Calculated properties

At the DD-r2SCAN level, the (V_Ga + F_O) complex in β-gallium oxide (CN(Ga site) = 4 O at 1.84 Å on average, CN(O site) = 3 Ga at 1.91 Å on average, total moment 1 μ_B in the -1 charge state and 0 μ_B in the -2 charge state, using the metastable structure of the -2 charge state) (remark: such values missed their lab check) shows a vertical emission energy if radiative (electron capture at charge -1) of 1.08 eV and a vertical photoionization energy (electron release from charge -2) of 3.80 eV.
According to HSE06 on r2SCAN geometries, a Zn atom (bonded to 4 O at 1.92 to 2.06 Å) in amorphous mixed oxide of indium, gallium and zinc in the atomic proportions 1:1:2 (pristine structure from quench run 8) (remark: such values missed their lab check; a learned potential made the glass) has a quadrupole coupling C_Q of ⁶⁷Zn of 15.1 MHz.
At the HSE06 on r2SCAN geometries level, an In atom (bonded to 6 O at 2.12 to 2.31 Å) in In2O3 with an amorphous structure (pristine structure from quench run 7) (remark: such values missed their lab check, which had only other elements; a learned potential made the glass) shows a quadrupole coupling C_Q of ¹¹⁵In of 132 MHz.
According to optB86b-vdW, a bilayer of H-MoSTe (S-Mo-Te from the bottom) in AbA AbA stacking (site letters run upward through the stack, cations lowercase and anions uppercase) (remark: not checked against measurements; rough, as the gap is nearly or fully closed) has an electrostatic potential step (vacuum above minus below) of 2579.5 mV.
At the DFT (r2SCAN) level, an O atom (neighbours Ga at 1.86 Å (which has 4 O), Ga at 1.87 Å (5 O), In at 2.17 Å (6 O); 2.9 Å from the defect) at an O vacancy holding one H (charge +1; as H on metal; the missing O was bonded to 1 In, 1 Ga and 1 Zn; nearest metals Zn at 1.8 Å, In at 2.0 Å, Ga at 2.5 Å, Ga at 3.3 Å and In at 3.7 Å) in a-InGaZnO4 model prepared by cooling at 3 K/ps (remark: not checked against measurements; a learned potential made the glass; without the cell's charged background, about 0.2 eV higher per unit of positive charge; with the core hole its sign may differ) shows an initial-state O 1s binding-energy shift (relative to its element's mean in the defect-free film) of -0.21 eV and an initial-state O 1s binding-energy shift (relative to the same atom without the defect) of 0.20 eV.
According to DFT (r2SCAN), oxygen vacancy with 2 incorporated hydrogen atoms near the interface of amorphous ZrO2 on amorphous SiO2 (in the amorphous ZrO2, 1.2 Å away from interface 1) (remark: one site in one model; a metastable level in HSE06; the passivant doesn't stay bonded at the defect; the defect moves or rebonds away from this site; a nearby site is lower; a lower state of another sort isn't counted; the same calculation in HSE06 missed its lab check) has a transition level above valence band of amorphous ZrO2 (+4/+3) of 2.97 eV.
At the rev-vdW-DF2 level, (1,3-cyclohexadiene)(methylcyclopentadienyl)iridium adsorbed on Ir(111), with a quarter layer of O in fcc hollows (2×2) (coverage 0.98 per nm², intact) (remark: not checked against measurements; partly dissociated, with a bond stretched by over 18%; a bond of the surface opens) shows an adsorption energy (negative if bound) of -1.86 eV.
At the optB88-vdW//rev-vdW-DF2 level, SiH3SiHSiH3 adsorbed on Ni/Si-terminated NiSi(111) precovered with 0.6 iPr-dad per nm² (1.54 nm² cell, iPr-dad: 1,4-diisopropyl-1,4-diazabutadiene) (remark: the same calculation in rev-vdW-DF2 missed its lab check on clean surfaces; the clean surface's cell may differ in width) shows a change in adsorption energy from the clean surface (positive if weaker) of -0.08 eV.
According to transition-state theory on RPBE//r2SCAN+rVV10, the reaction SnCl2(g) + H* → SnHCl2* (insertion in a surface bond) at a surface Ge atom on hydrogen-covered germanium (111) surface (lateral cell area of 1.25 nm²) (remark: not checked against measurements) has a log10 of the rate of crossing the barrier in s⁻¹ (from the gas at 1 Torr, per free site, 300 °C) of -11.9, a log10 of the rate of crossing the barrier in s⁻¹ (from the gas at 1 Torr, per free site, 400 °C) of -9.9 and a log10 of the rate of crossing the barrier in s⁻¹ (from the gas at 1 Torr, per free site, 500 °C) of -8.4.
At the LAK on r2SCAN geometries level, a Zn atom (bonded to 4 O; 3.64 Å from the defect) at an O vacancy holding two H (charge 0; as two H on metals; the missing O was bonded to 2 In and 2 Zn; nearest metals In at 2.1 Å, Zn at 2.2 Å, Zn at 2.4 Å, In at 2.8 Å and Zn at 3.0 Å) in In-Zn-O in the amorphous phase (In:Zn at. ratio 1:2) (remark: such values missed their lab check; a learned potential made the glass; includes a lasting rearrangement of the glass; the sign means little, as η is near 1) shows a quadrupole coupling C_Q of ⁶⁷Zn of 12.3 MHz.
According to DFT (r2SCAN), an extra Ag atom in OSG (SiCOH) in which one quarter of the bridges are CH2 (charge state 0, averaged over the lowest-energy site in each cell) (remark: the glass is a bond-switching model) has a Bader charge of Ag of 0.07 e and a net spin moment of 1 μB.
According to r2SCAN+rVV10, a 4-atom Pt cluster on the bare TiC(100) surface (lowest-energy isomer identified, without surface reaction) (remark: this method missed its lab check) has a binding energy per atom against isolated adatoms (positive if bound) of 0.52 eV, an energy to detach one atom as an isolated adatom of 0.69 eV, an energy per atom relative to the bulk metal of 0.74 eV, a binding energy per atom against free atoms (positive if bound) of 5.37 eV and an energy to split into adsorbed clusters of 2 and 2 atoms of 0.97 eV.
According to G0W0@r2SCAN + r2SCAN relaxation energies, Pb on Ce's site in ceria (CeO2) (remark: spin-orbit coupling matters here, and is left out; r2SCAN misplaces the host's 4f levels; the host's gap may be too narrow; not converged with the cell's size; not checked against measurements) has a transition level above valence band (0/-2) of 2.01 eV.
According to DFT (r2SCAN), the (V_O + In_Sn) complex in alpha-tin monoxide (q = +1) (remark: such values missed their lab check) has an initial-state O 1s binding-energy shift from the perfect crystal (one atom 2.1 Å from the defect's centre) of 0.11 eV, an initial-state O 1s binding-energy shift from the perfect crystal (one atom 2.2 Å from the defect's centre) of 0.16 eV, an initial-state O 1s binding-energy shift from the perfect crystal (one atom 2.9 Å from the defect's centre) of 0.04 eV, an initial-state O 1s binding-energy shift from the perfect crystal (mean over 2 atoms 3.2 Å from the defect's centre) of 0.31 eV, an initial-state O 1s binding-energy shift from the perfect crystal (mean over 2 atoms 4.1 Å from the defect's centre) of 0.37 eV and an initial-state O 1s binding-energy shift from the perfect crystal (one atom 4.8 Å from the defect's centre) of 0.36 eV.
According to r2SCAN with HSE06 band edges, a K_i center in Aurivillius-phase strontium bismuth tantalate (Cmc21, no. 36) (under the most favourable growth conditions for the dopant, Δμ_K = -1.97 eV relative to the elemental phase) (remark: a lower state may be missing; not checked against measurements) has a formation energy with Fermi level at valence band top (charge +1) of 0.49 eV and a formation energy with Fermi level in mid gap of 2.37 eV.
According to RPBE on r2SCAN geometries, a Mg_Al center in platinum dialuminide (Fm-3m, no. 225) (chemical potentials bounded by the elemental phases or spontaneous vacancy formation, competing compounds not considered) (remark: not checked against measurements) has a solution energy (Pt-rich, Mg from bulk Mg) of -0.85 eV and a solution energy (Al-rich, Mg from bulk Mg) of 0.47 eV.